monoclinic ZrO2 (P21/c), N on O's site, charge +2, spin 1/2, on the O site with 3 Zr at a mean 2.09 Å, about C1 symmetry, nucleus: N with 1 O at 1.38 Å and 2 Zr at 2.15 to 2.26 Å, part of the defect and with the most spin by HSE06 => principal ¹⁴N hyperfine value (smallest in size) -5.74 MHz, principal ¹⁴N hyperfine value (middle in size) -8.63 MHz, principal ¹⁴N hyperfine value (largest in size) 112 MHz, core-polarization part of the isotropic ¹⁴N hyperfine coupling -39.8 MHz
InGaZnO4 in the amorphous state, O atom (bonded to 2 In and 2 Ga; 3.84 Å from the defect) at interstitial H (charge +1; as a hydroxyl; nearest metals Ga at 2.3 Å, Zn at 2.6 Å, In at 2.8 Å, In at 2.9 Å and In at 3.0 Å) by r²SCAN (remark: not checked against measurements; a learned potential made the glass; includes a lasting rearrangement of the glass; without the cell's charged background, about 0.2 eV higher per unit of positive charge; with the core hole its sign may differ) => initial-state O 1s binding-energy shift (relative to its element's mean in the defect-free film) 0.13 eV, initial-state O 1s binding-energy shift (relative to the same atom without the defect) 0.31 eV
MoCl5* dissociation into MoCl4* and Cl* on Si-terminated Mo3Si(110) with 5.2 preadsorbed I atoms per nm², supercell area of 1.35 nm² by rev-vdW-DF2 (remark: this method missed its lab check on clean surfaces' barriers; it binds differently on the clean surface) => energy of the transition state less that on the clean surface, both relative to the gas 2.22 eV
isolated system of one neutral cobalt atom and one neutral iridium atom, lowest state found, referenced to the free atoms by scalar-relativistic ωB97M-V (remark: not checked against measurements; lacks spin-orbit coupling, which matters here) => interaction energy (1.6 Å apart) 5.293 eV, interaction energy (1.8 Å apart) 0.312 eV, interaction energy (2 Å apart) -1.263 eV